{"compound": "the aqueous cleavage of the Si-O bond of Si(OH)2F-OSi(OH)3 (a cluster model of SiO2) by water (helped by H2SO4)", "system": "3 further explicit waters, etchant at 1 mol/L, its parts already together, associative path", "method": "ωB97M-V/C-PCM//B3LYP-D4", "remark": "this method missed its lab check; the change with temperature is unreliable", "per-bond log10 TST rate (rate in s⁻¹) for 1 M preassociated etchant at T = 80 °C": 1.2, "per-bond log10 TST rate (rate in s⁻¹) for 1 M preassociated etchant at T = 160 °C": 1.1}
{"compound": "aqueous cleavage of the Si-Si bond of Si(OH)-Si at a corner of a ten-atom cage cut from silicon and capped with H, as on a (111) face (a cluster model of silicon) by F⁻", "system": "3 further explicit waters, etchant at 1 mol/L, associative path", "method": "LC-ωPBE-D3(BJ)/SMD//B3LYP-D4", "remark": "this method missed its lab check; the change with temperature is unreliable", "log10 of the Eyring rate constant per bond (s⁻¹) at 80 °C and 1 M etchant": -2.2}
{"compound": "SiON wet-etch step in which OH⁻ cleaves the Si-O bond of the model cluster SiF3-OSi(NH2)3 in water", "system": "3 further explicit waters, etchant at 1 mol/L, associative path", "method": "PBE0-D3(BJ)/SMD//B3LYP-D4", "remark": "this method missed its lab check; the change with temperature is unreliable", "log10 of the Eyring rate constant per bond (s⁻¹) at 80 °C and 1 M etchant": 3.6}
{"compound": "Si-N bond breaking by H2O (H3PO4-assisted, aqueous, Si3N4 cluster model Si(NH2)(OH)2-N(SiH3)2)", "system": "3 further explicit waters, etchant at 1 mol/L, associative path", "method": "ωB97M-V/C-PCM//B3LYP-D4", "remark": "this method missed its lab check; the change with temperature is unreliable; ωB97M-V's Si-N barriers are far below those from measured etch rates", "log10 of the Eyring rate constant per bond (s⁻¹) at 80 °C and 1 M etchant": 7.2, "log10 of the Eyring rate constant per bond (s⁻¹) at 160 °C and 1 M etchant": 6.2}
{"compound": "the aqueous cleavage of the Si-O bond of Si(CH3)2-O in the ring Si(CH3)2O(SiH2O)2 (a cluster model of a low-k organosilicate) by F⁻", "system": "3 further explicit waters, etchant at 1 mol/L, associative path", "method": "ωB97M-V/C-PCM//B3LYP-D4", "remark": "this method missed its lab check; the change with temperature is unreliable", "log10 of the Eyring rate constant per bond (s⁻¹) at 80 °C and 1 M etchant": 2.0}
{"compound": "F⁻-induced Ge-Ge bond breaking in GeH(GeH3)F-GeH3 (a germanium cluster model) in water", "system": "3 further explicit waters, etchant at 1 mol/L, associative path", "method": "PBE0-D3(BJ)/SMD//B3LYP-D4", "remark": "this method missed its lab check; the change with temperature is unreliable; ωB97M-V's barriers for Ge and SiGe are far above those from measured etch rates", "log10 of the Eyring rate constant per bond (s⁻¹) at 80 °C and 1 M etchant": -8.0}
{"compound": "Si(CH3)3–OSiH3 + H2PO4⁻(aq) (Si–O cleavage, low-k SiCOH cluster model)", "system": "3 further explicit waters, etchant at 1 mol/L, direct path with no adduct", "method": "PBE0-D3(BJ)/SMD//B3LYP-D4", "remark": "this method missed its lab check; the change with temperature is unreliable", "log10 of the Eyring rate constant per bond (s⁻¹) at 80 °C and 1 M etchant": -6.4, "log10 of the Eyring rate constant per bond (s⁻¹) at 160 °C and 1 M etchant": -4.6}
{"compound": "silicon nitride Si-N scission by HF2⁻ with NH4⁺ (aqueous, cluster model Si(NHSiH3)3-NH2)", "system": "3 further explicit waters, etchant at 1 mol/L, its parts already together, associative path", "method": "r²SCAN-D4/SMD//B3LYP-D4", "remark": "this method missed its lab check; the change with temperature is unreliable; ωB97M-V's Si-N barriers are far below those from measured etch rates", "per-bond log10 TST rate (rate in s⁻¹) for 1 M preassociated etchant at T = 80 °C": 7.4}
{"compound": "wet-etch step in which aqueous OH⁻ cleaves Si(OH)F2-H at the Si-H bond", "system": "3 further explicit waters, etchant at 1 mol/L, associative path", "method": "DLPNO-CCSD(T)/CBS//B3LYP-D4 plus ωB97M-V/SMD solvation", "remark": "this method missed its lab check; the change with temperature is unreliable", "log10 of the Eyring rate constant per bond (s⁻¹) at 80 °C and 1 M etchant": 1.0}
{"compound": "reaction of the OH⁻ ion with Si(GeH3)F2-H (a cluster model of SiGe) in water that breaks the Si-H bond", "system": "3 further explicit waters, etchant at 1 mol/L, associative path", "method": "DLPNO-CCSD(T)/CBS//B3LYP-D4 plus ωB97M-V/SMD solvation", "remark": "this method missed its lab check; the change with temperature is unreliable; another path, with a much lower barrier, may be taken instead", "log10 of the Eyring rate constant per bond (s⁻¹) at 80 °C and 1 M etchant": 0.9}
{"compound": "the aqueous cleavage of the Si-N bond of Si(OH)2F-NHSiH3 (a cluster model of silicon nitride) by F⁻", "system": "3 further explicit waters, etchant at 1 mol/L, associative path", "method": "PBE0-D3(BJ)/SMD//B3LYP-D4", "remark": "this method missed its lab check; the change with temperature is unreliable; ωB97M-V's Si-N barriers are far below those from measured etch rates", "log10 of the Eyring rate constant per bond (s⁻¹) at 80 °C and 1 M etchant": 3.1}
{"compound": "oxidative attack of aqueous HO2⁻ on the Ge–Sn bond of the GeH2(OH)–SnH3 cluster model of GeSn", "system": "3 further explicit waters, etchant at 1 mol/L, one-step oxidation", "method": "LC-ωPBE-D3(BJ)/SMD//B3LYP-D4", "remark": "this method missed its lab check; the change with temperature is unreliable", "log10 of the Eyring rate constant per bond (s⁻¹) at 80 °C and 1 M etchant": -2.2}